Computed values

Compound & Space group & Functional & Calculated bandgap [eV] \\
\hline
BaCe2NpN5 & Immm & HSE06 & 0.52 \\